Calculated properties

compound  space group  theory  result
Zr6Al2S (zirconium aluminum sulfide)  No. 14  DFT (r2SCAN)  occupation n_4d per Zr atom 3.1; occupied Zr 4d band center relative to the Fermi level -1.43 eV; occupation n_3p per Al atom 2.5; occupied Al 3p band center relative to the Fermi level -1.76 eV; occupation n_3p per S atom 4.3; occupied S 3p band center relative to the Fermi level -5.75 eV
La2PdInO6  P21/c  hybrid DFT (HSE06)  computed lowest direct bandgap 1.80 eV
BaPbF6 (barium lead fluoride)  No. 166  DFT (r2SCAN)  Pugh's ratio B/G 2.50; v_l 3.73 km/s; transverse speed of sound 1.90 km/s; average speed of sound 2.13 km/s; Debye temp. 253 K; minimum lattice thermal conductivity 0.66 W m⁻¹ K⁻¹
AgSeCl5  No. 15  r²SCAN+rVV10  effective mass of electrons 3.90 mₑ
intermetallic Sc12Co5Zn  No. 71  DFT (r2SCAN)  mean atomic volume 19.0 Å^3/atom
intermetallic La4AuIn3  No. 123  DFT (r2SCAN)  λ at the reflectance dip 740 nm; R at the reflectance dip 57 %
Li3TaO4 (lithium tantalum oxide)  No. 12  DFT (r2SCAN)  elastic constant C46 39.4 GPa
T2-MgAl2C2  -  r²SCAN + spin-orbit coupling  VB spin splitting 0.00 meV; α (VB spin splitting) 0.00 eV Å; spin-splitting energy ΔE (CB) 0.00 meV; k-linear conduction-band spin-splitting coefficient 0.00 eV Å
CaMn2Si4O12  P1  r²SCAN+U  nearest-neighbour Si–O distance 1.57 Å; nearest-neighbour Mn–O distance 1.90 Å; nearest-neighbour Ca–O distance 2.28 Å
intermetallic Ti2Zn3  No. 139  DFT (r2SCAN)  Im ε_inter at ħω = 3 eV 15; Im ε_inter at ħω = 5 eV 8.6
Ti2CrNiIr2Al2  P-4m2  DFT (r2SCAN)  magnitude of C_Q(Cr) 1.55 MHz; max. NQR freq. (Cr) 0.775 MHz; EFG V_zz (Ni) -0.15 ×10²¹ V/m²; electric field gradient asymmetry η at the nickel nucleus 0.00; magnitude of C_Q(Ni) 0.583 MHz; max. NQR freq. (Ni) 0.292 MHz
C14H10BrNO2  No. 2  r²SCAN+rVV10  occupation n_2p per N atom 3.2; centroid of the occupied N 2p PDOS (E_VBM = 0) -5.88 eV; occupation n_4p per Br atom 5.0; centroid of the occupied Br 4p PDOS (E_VBM = 0) -2.73 eV
intermetallic Y3Mg3Ir2Pd  No. 189  DFT (r2SCAN)  bare intraband plasma frequency ħω_p 3.16 eV; minimum unscreened plasma energy over polarizations 2.83 eV; −Re(ε)/Im(ε) at a wavelength of 633 nm 0.31; percentage of solar radiation absorbed by an opaque slab 38 %; visible light transmittance of a 10 nm film 26 %; average interband contribution to Im(ε) in the 800–2500 nm range 44
intermetallic CaMgZn  No. 14  DFT (r2SCAN)  R(450 nm) 69 %; R(550 nm) 77 %; R(633 nm) 79 %; R(650 nm) 79 %
intermetallic Ta5Ga2Al  No. 140  DFT (r2SCAN)  occupation n_3p per Al atom 2.3; occupied Al 3p band center relative to the Fermi level -3.29 eV
Y5PdTe4 (yttrium palladium telluride)  No. 87  r²SCAN+rVV10  mean atoms-in-molecules (AIM) charge on Y 1.68 e; mean atoms-in-molecules (AIM) charge on Pd -2.44 e; mean atoms-in-molecules (AIM) charge on Te -1.49 e